| compound | symmetry | case | method | remark | result |
|---|---|---|---|---|---|
| zinc-blende Ge$_{0.5}$Si$_{0.5}$ | - | point defect Cd$_{Si}$, modeled as ordered, q = -2 defects at 1E20/cm³, no phonon scattering by electrons or holes | r2SCAN + T-matrix and Boltzmann transport | this method missed its lab check on dopants that give free carriers; the real, disordered material conducts heat much less well | mean phonon-defect scattering rate (0.5 THz) 0.033 ns⁻¹; mean phonon-defect scattering rate (1 THz) 0.80 ns⁻¹; mean phonon-defect scattering rate (1.5 THz) 20 ns⁻¹; mean phonon-defect scattering rate (2 THz) 170 ns⁻¹; mean phonon-defect scattering rate (3 THz) 100 ns⁻¹; mean phonon-defect scattering rate (4 THz) 76 ns⁻¹ |
| wurtzite ZnO | - | point defect Br$_{O}$, N$_{defect}$ = 1e20 cm^-3, charge state +1, free-carrier scattering omitted | HSE06 (partly with r2SCAN force constants) + T-matrix and Boltzmann transport | the same calculation in r2SCAN missed its lab check on dopants that give free carriers; the defect's scattering is probably a little low | mean phonon-defect scattering rate (1.5 THz) 5.6 ns⁻¹; mean phonon-defect scattering rate (2 THz) 77 ns⁻¹; mean phonon-defect scattering rate (3 THz) 58 ns⁻¹; mean phonon-defect scattering rate (4 THz) 61 ns⁻¹ |
| zinc-blende InAs | F-43m | interstitial Zn, charge +2, no free-carrier scattering, 1e20 defects/cm³ | HSE06 (partly with r2SCAN force constants) + T-matrix and Boltzmann transport | the same calculation in r2SCAN missed its lab check on dopants that give free carriers; the defect's scattering is probably a little low | mean phonon-defect scattering rate (0.5 THz) 0.044 ns⁻¹; mean phonon-defect scattering rate (1 THz) 3.1 ns⁻¹; mean phonon-defect scattering rate (1.5 THz) 60 ns⁻¹; mean phonon-defect scattering rate (2 THz) 42 ns⁻¹ |
| 4H-SiC | P63mc | Re on C's site, 4H polytype, quasi-cubic (k) C site, charge +1, 2 unpaired electrons, Re relaxed off the site, no free-carrier scattering, 1e20 defects/cm³ | r2SCAN + T-matrix and Boltzmann transport | this method missed its lab check on dopants that give free carriers; the defect's scattering is probably a little low; leaves out scattering by the defect's spin or reorientation | mean phonon-defect scattering rate (2 THz) 6.3 ns⁻¹; mean phonon-defect scattering rate (3 THz) 290 ns⁻¹; mean phonon-defect scattering rate (4 THz) 490 ns⁻¹; mean phonon-defect scattering rate (6 THz) 76 ns⁻¹; mean phonon-defect scattering rate (8 THz) 170 ns⁻¹; mean phonon-defect scattering rate (12 THz) 160 ns⁻¹ |
| β-Si$_{3}$N$_{4}$ | - | point defect Bi$_{Si}$, q = -1, Bi relaxed into a vacancy–Bi_i-like complex, phonon–electron scattering omitted, n$_{def}$ = 1 × 10^20 cm^-3 | HSE06 (partly with r2SCAN force constants) + T-matrix and Boltzmann transport | the same calculation in r2SCAN missed its lab check on dopants that give free carriers; the defect's scattering is probably a little low; this method makes the pure crystal's conductivity far too high | mean phonon-defect scattering rate (2 THz) 32 ns⁻¹; mean phonon-defect scattering rate (3 THz) 120 ns⁻¹; mean phonon-defect scattering rate (4 THz) 200 ns⁻¹; mean phonon-defect scattering rate (6 THz) 140 ns⁻¹; mean phonon-defect scattering rate (8 THz) 200 ns⁻¹; mean phonon-defect scattering rate (12 THz) 170 ns⁻¹ |
| zinc-blende GaAs | - | point defect Pt$_{i}$, neutral charge state, defect density 1×10²⁰ cm⁻³ | r2SCAN + T-matrix and Boltzmann transport | this method missed its lab check; rough, as an atom is too loosely held to be harmonic | mean phonon-defect scattering rate (0.5 THz) 130 ns⁻¹; mean phonon-defect scattering rate (1 THz) 6.7 ns⁻¹; mean phonon-defect scattering rate (1.5 THz) 53 ns⁻¹; mean phonon-defect scattering rate (2 THz) 75 ns⁻¹; mean phonon-defect scattering rate (3 THz) 93 ns⁻¹; mean phonon-defect scattering rate (4 THz) 55 ns⁻¹ |
| diamond (C) | - | point defect Fe$_{i}$, N$_{defect}$ = 1e20 cm^-3, charge state +2, free-carrier scattering omitted | HSE06 (partly with r2SCAN force constants) + T-matrix and Boltzmann transport | the same calculation in r2SCAN missed its lab check on dopants that give free carriers; from a small supercell, whose images affect the defect strongly | mean phonon-defect scattering rate (4 THz) 120 ns⁻¹; mean phonon-defect scattering rate (6 THz) 170 ns⁻¹; mean phonon-defect scattering rate (8 THz) 140 ns⁻¹; mean phonon-defect scattering rate (12 THz) 370 ns⁻¹; mean phonon-defect scattering rate (16 THz) 190 ns⁻¹; mean phonon-defect scattering rate (24 THz) 190 ns⁻¹ |
| monoclinic ZrO$_{2}$ | No. 14 | point defect Si$_{Zr}$, 1×10²⁰ cm⁻³ neutral defects, Si displaced from the lattice site after relaxation | PBEsol (partly with r2SCAN force constants) + T-matrix and Boltzmann transport | the same calculation in r2SCAN missed its lab check; the host's anharmonic force constants fit less well than usual | mean phonon-defect scattering rate (1.5 THz) 6.2 ns⁻¹; mean phonon-defect scattering rate (2 THz) 26 ns⁻¹; mean phonon-defect scattering rate (3 THz) 130 ns⁻¹; mean phonon-defect scattering rate (4 THz) 140 ns⁻¹; mean phonon-defect scattering rate (6 THz) 170 ns⁻¹; mean phonon-defect scattering rate (8 THz) 190 ns⁻¹ |
| ZnInGaO$_{4}$ | No. 160 | point defect W$_{In}$, ordered model, q = +2, S = 1/2, without phonon-carrier scattering, n$_{def}$ = 1×10²⁰ cm⁻³ | r2SCAN + T-matrix and Boltzmann transport | this method missed its lab check on dopants that give free carriers; the defect's scattering is probably a little low; leaves out scattering by the defect's spin or reorientation; the change in the bonds probably reaches beyond the atoms calculated; the real, disordered material conducts heat much less well | mean phonon-defect scattering rate (0.5 THz) 0.056 ns⁻¹; mean phonon-defect scattering rate (1 THz) 1.0 ns⁻¹; mean phonon-defect scattering rate (1.5 THz) 9.2 ns⁻¹; mean phonon-defect scattering rate (2 THz) 93 ns⁻¹; mean phonon-defect scattering rate (3 THz) 68 ns⁻¹; mean phonon-defect scattering rate (4 THz) 100 ns⁻¹ |
| beta-Ga$_{2}$O$_{3}$ | No. 12 | point defect Ba$_{Ga}$, q = -1 defects at 1x10^20 cm^-3 on fourfold (tetrahedral) Ga sites, ignoring scattering from mobile carriers | HSE06 (partly with r2SCAN force constants) + T-matrix and Boltzmann transport | the same calculation in r2SCAN missed its lab check on dopants that give free carriers; the defect's scattering is probably a little low; the longest shear waves are probably too slow | mean phonon-defect scattering rate (1 THz) 4.6 ns⁻¹ |
| wurtzite AlN | - | point defect Pt$_{Al}$, 1 × 10^20 defects per cm^3, each with charge +1 and 2 unpaired electrons, no phonon scattering by free carriers | r2SCAN + T-matrix and Boltzmann transport | this method missed its lab check on dopants that give free carriers; the defect's scattering is probably a little low; leaves out scattering by the defect's spin or reorientation | mean phonon-defect scattering rate (2 THz) 110 ns⁻¹; mean phonon-defect scattering rate (3 THz) 100 ns⁻¹; mean phonon-defect scattering rate (4 THz) 48 ns⁻¹; mean phonon-defect scattering rate (6 THz) 71 ns⁻¹; mean phonon-defect scattering rate (8 THz) 100 ns⁻¹; mean phonon-defect scattering rate (12 THz) 120 ns⁻¹ |
| monoclinic HfO$_{2}$ | No. 14 | point defect B$_{Hf}$, q = +3, B relaxed into a vacancy–B_i-like complex, phonon–electron scattering omitted, n$_{def}$ = 1 × 10^20 cm^-3 | HSE06 (partly with r2SCAN force constants) + T-matrix and Boltzmann transport | the same calculation in r2SCAN missed its lab check on dopants that give free carriers; the defect's scattering is probably a little low; the host's anharmonic force constants fit less well than usual | mean phonon-defect scattering rate (1.5 THz) 16 ns⁻¹; mean phonon-defect scattering rate (2 THz) 52 ns⁻¹; mean phonon-defect scattering rate (3 THz) 130 ns⁻¹; mean phonon-defect scattering rate (4 THz) 130 ns⁻¹; mean phonon-defect scattering rate (6 THz) 150 ns⁻¹; mean phonon-defect scattering rate (8 THz) 190 ns⁻¹ |
| rutile GeO2 | P42/mnm | W on Ge's site, charge +2, no free-carrier scattering, 1e20 defects/cm³ | r2SCAN + T-matrix and Boltzmann transport | this method missed its lab check on dopants that give free carriers; the defect's scattering is probably a little low | mean phonon-defect scattering rate (1.5 THz) 120 ns⁻¹; mean phonon-defect scattering rate (2 THz) 6.8 ns⁻¹; mean phonon-defect scattering rate (3 THz) 32 ns⁻¹; mean phonon-defect scattering rate (4 THz) 150 ns⁻¹; mean phonon-defect scattering rate (6 THz) 93 ns⁻¹; mean phonon-defect scattering rate (8 THz) 86 ns⁻¹ |
| alpha-GaN | - | point defect Nb$_{Ga}$, net charge +1, 1 unpaired e⁻, 1E20 defects/cc, free-carrier scattering omitted | PBEsol (partly with r2SCAN force constants) + T-matrix and Boltzmann transport | the same calculation in r2SCAN missed its lab check on dopants that give free carriers; the defect's scattering is probably a little low; leaves out scattering by the defect's spin or reorientation; from a small supercell, whose images affect the defect strongly; sensitive to a small gap between the defect's levels | mean phonon-defect scattering rate (1 THz) 0.28 ns⁻¹; mean phonon-defect scattering rate (1.5 THz) 2.1 ns⁻¹; mean phonon-defect scattering rate (2 THz) 19 ns⁻¹; mean phonon-defect scattering rate (3 THz) 97 ns⁻¹; mean phonon-defect scattering rate (4 THz) 50 ns⁻¹; mean phonon-defect scattering rate (6 THz) 35 ns⁻¹ |
| rutile SnO$_{2}$ | No. 136 | point defect Cu$_{i}$, net charge +2, 1 unpaired e⁻, 1E20 defects/cc, free-carrier scattering omitted | r2SCAN + T-matrix and Boltzmann transport | this method missed its lab check on dopants that give free carriers; the defect's scattering is probably a little low; leaves out scattering by the defect's spin or reorientation | mean phonon-defect scattering rate (1.5 THz) 3.8 ns⁻¹; mean phonon-defect scattering rate (2 THz) 15 ns⁻¹; mean phonon-defect scattering rate (3 THz) 83 ns⁻¹; mean phonon-defect scattering rate (4 THz) 96 ns⁻¹; mean phonon-defect scattering rate (6 THz) 130 ns⁻¹; mean phonon-defect scattering rate (8 THz) 110 ns⁻¹ |
| diamond-cubic Ge | No. 227 | point defect Co$_{i}$, 1 × 10^20 defects per cm^3, each with charge +1 and 2 unpaired electrons, no phonon scattering by free carriers | r2SCAN + T-matrix and Boltzmann transport | this method missed its lab check on dopants that give free carriers; leaves out scattering by the defect's spin or reorientation | mean phonon-defect scattering rate (0.5 THz) 0.010 ns⁻¹; mean phonon-defect scattering rate (1 THz) 0.23 ns⁻¹; mean phonon-defect scattering rate (1.5 THz) 2.2 ns⁻¹; mean phonon-defect scattering rate (2 THz) 20 ns⁻¹; mean phonon-defect scattering rate (3 THz) 31 ns⁻¹; mean phonon-defect scattering rate (4 THz) 28 ns⁻¹ |